Computed values

With r2SCAN meta-GGA, we obtain for a Si dangling bond (backed by three C) with B in place of the Si near the interface of SiO2 on the polar faces of 4H-SiC (0.8 Å into the 4H-SiC from interface 1, the Si face, (0001), of 4H-SiC against SiO2) (remark: one site in one model; one charge is only metastable; the same calculation in HSE06 missed its lab check) a Fermi level above the 4H-SiC VBM at which charge states 0 and -1 have equal formation energy of 2.77 eV and a Fermi level above the 4H-SiC VBM at which charge states -1 and -2 have equal formation energy of 3.39 eV.